HSE06-D3(BJ) on r2SCAN+rVV10 geometries predicts that an antiparallel bilayer of MgBr2 on HfSe2 in AbC AcB stacking (sites lettered from the bottom, anions in capitals, strained to a common lattice) (remark: not checked against measurements) has an electrostatic potential offset between vacuum plateaus (top minus bottom) of 86.0 mV.

optB88-vdW//rev-vdW-DF2 gives the reaction Si3H8* → SiH3SiHSiH3* + H* on Si-terminated MnP-type RhSi(011) (axes b < a < c) precovered with 8.8 Cl per nm² (1.58 nm² cell) (remark: not checked against measurements; an adsorbed state may be short-lived) a ΔE_rxn (species adsorbed separately) of -1.13 eV.

r2SCAN+rVV10 gives o-HfO₂ (Pca2_1) anion-codoped with N (1.56% of the anion sites) and H (1.56% of the anion sites) (relaxed lattice, Hf₃₂O₆₂NH simulation cell) a ⟨ε^S⟩, static relative permittivity of 20.9, a static relative permittivity ε_r along the long axis a at constant strain of 18.9, a static dielectric tensor component ε_22 at constant strain of 22.2 and a static k value along the polar c axis at fixed strain of 21.7.

HSE06 on r2SCAN geometries gives an O atom (bonded to 4 In; 3.40 Å from the defect) at an O vacancy (charge +2; the missing O was bonded to 4 In; nearest metals In at 2.1 Å, In at 2.2 Å, In at 2.4 Å, In at 2.6 Å and In at 3.5 Å) in amorphous In-Ga oxide (In:Ga = 3:1) (remark: such values missed their lab check; a learned potential made the glass; the structure isn't a minimum in HSE06) a ¹⁷O quadrupolar coupling constant C_Q of -3.64 MHz.

r²SCAN predicts that an O atom (bonded to 1 In and 2 Ga at 1.80 to 2.17 Å) in amorphous In-Ga-Zn oxide (In:Ga:Zn = 3:2:1) (defect-free, quenched sample 7) (remark: such values missed their lab check; a learned potential made the glass) has a ¹⁷O quadrupolar coupling constant C_Q of 4.28 MHz and a η (EFG) of 0.75.

DD-PBE0 on HSE06 geometries predicts that a Ta-for-Si substitution in 4H-SiC (4H polytype, charge 0, spin 1/2, on the quasi-cubic site of Si, about C1 symmetry, nucleus: Ta with 5 C at 2.02 to 2.92 Å, part of the defect and with the most spin) (remark: not fully relaxed) has a Voronoi atomic spin population ρ of 0.568 electrons.

rev-vdW-DF2 gives TiF₄ on Al₃Ti(110) with Al termination and an Ti precoverage of 17.9 per nm² (1.4 nm² surface supercell) (remark: the surface itself rearranges; the program warned about an electronic state; the layer rearranges into a lower form than its reference; it may split as it lands) a ΔΦ (after minus before adsorption) of 0.12 eV and a highest-frequency harmonic mode of the adsorbate of 390 cm⁻¹.

RPBE gives Ti₂AlN (P6₃/mmc, #194) (MAX phase, [11̄00] shear in the (0001) plane with the other five stress components relaxed) a shear component of the Cauchy stress at an imposed shear strain of 1.4% of 1.71 GPa, a shear component of the Cauchy stress at an imposed shear strain of 3.5% of 4.20 GPa, a shear component of the Cauchy stress at an imposed shear strain of 7% of 7.92 GPa, a shear component of the Cauchy stress at an imposed shear strain of 8.8% of 9.40 GPa, a shear component of the Cauchy stress at an imposed shear strain of 10.5% of 10.5 GPa and a shear component of the Cauchy stress at an imposed shear strain of 12.2% of 11.0 GPa.

optB86b-vdW on r2SCAN geometries predicts that Sb on a lattice site in Mo (Im3̄m, #229) (remark: not checked against measurements) has a solution energy of Sb relative to bulk Sb of 0.69 eV.

RPBE gives Ru GB diffusion in fcc Rh (along the Σ3(111)[11̄0] STGB) (remark: the same calculation in r2SCAN missed its lab check) an energy penalty for substitutional occupancy by Ru relative to its most stable state there of 0.00 eV and a substitutional ruthenium–rhodium vacancy pair energy relative to the most stable ruthenium state there of 1.49 eV.

r²SCAN gives a Zn atom (neighbours O at 1.91, 1.96 and 2.17 Å; H at 1.59 Å; nearest metal In at 2.96 Å; 1.59 Å from the defect) at two interstitial H from a split H2 (charge 0; as one H on metal and a hydroxyl; the metals nearest to either H are Zn at 1.6 Å, Ga at 2.4 Å, Zn at 2.5 Å, Ga at 2.6 Å and Zn at 2.7 Å) in amorphous InGaZnO4 of low density (5.53 g/cm³) (remark: not checked against measurements; a learned potential made the glass; with the core hole its sign may differ) an initial-state Zn 1s core-level binding energy shift relative to the Zn average in the defect-free film of 0.07 eV and an initial-state ΔBE(Zn 1s) vs. the same atom without the defect of -0.97 eV.

transition-state theory on HSE06-D3(BJ)//r2SCAN+rVV10 predicts that the etch step (*Ge)(*Si)(*SiH)GeF + HF(g) + H2O(g) → (*Ge)(*SiH)GeF2 + *SiH + H2O(g) (HF breaking the Ge-Si back bond, with H2O as the proton's relay) on (100) surface of Si₀.₅Ge₀.₅ in the 2×1 reconstruction with one H at each end of every dimer (reactive Ge (initial bond lengths to F, Si, Si, Ge of 1.77, 2.40, 2.47, 2.44 Å), scission of the 2.40 Å bond, 1.22 nm² supercell) (remark: r2SCAN+rVV10 missed its lab check on barriers; one random arrangement of the alloy) has a log10 of the rate constant in s⁻¹ for passage from the adsorbed state through the TS at 25 °C of -19.6, a log10 of the rate constant in s⁻¹ for passage from the adsorbed state through the TS at 250 °C of -6.3 and a log10 of the rate constant in s⁻¹ for passage from the adsorbed state through the TS at 600 °C of 0.8.

r²SCAN gives an O atom (neighbours In at 2.13 Å (which has 4 O), In at 2.14 Å (5 O), In at 2.19 Å (6 O), In at 2.23 Å (6 O); 3.53 Å from the defect) at an O vacancy holding one H (charge 0; as H on metal; the missing O was bonded to 2 In and 1 Zn; nearest metals In at 2.1 Å, In at 2.2 Å, Zn at 2.8 Å, In at 3.5 Å and Zn at 3.7 Å) in In-Zn-O in the amorphous phase (In:Zn at. ratio 2:1) (remark: not checked against measurements; a learned potential made the glass; it may ionize in a larger cell; this form is never the stable one in HSE06) a ¹⁷O a_iso of -52.7 MHz, a principal ¹⁷O HFCC (smallest in magnitude) of -42.3 MHz, a ¹⁷O hyperfine principal value (intermediate in magnitude) of -42.5 MHz and a ¹⁷O HFC tensor principal value of greatest magnitude of -73.4 MHz.

optB86b-vdW on r2SCAN geometries gives Zr diffusion via vacancies in IrAl (Pm3̄m, #221) (occupying the Al lattice site, associated with a missing Al atom) (remark: not checked against measurements) an E_b(solute–vacancy), with E_b > 0 for attraction of 0.12 eV.

r²SCAN gives an O atom (bonded to 3 In and 1 Zn at 1.93 to 2.26 Å) in amorphous indium gallium zinc oxide with an atomic ratio of In:Ga:Zn = 3:1:1 (no defects, quench #5) (remark: such values missed their lab check; a learned potential made the glass; the sign means little, as η is near 1) a ¹⁷O quadrupolar coupling constant C_Q of -2.60 MHz and a η (EFG) of 0.98.

LAK on r2SCAN geometries predicts that α-phase Ga₂O₃ (space group R-3c) with 3.12% of the Ga atoms replaced by Ta (1.3×10²¹ cm⁻³) (periodic array of neutral dopants, undoped r2SCAN lattice, site symmetry 1, no SOC) (remark: not checked against measurements; another form is close in energy, and other methods may prefer it) has a dopant-induced VB edge shift (host-core reference) of -0.063 eV, a remaining spectral weight at the top of the valence band of 95 %, a projection of the VBM state onto Ta of 0.1 %, a spin splitting at the top of the valence band (E_minority − E_majority) of 0.005 eV, a doping-induced conduction band edge shift (aligned at the host cores) of 0.034 eV and a spectral weight P_Km(k) of the conduction band edge state of 94 %.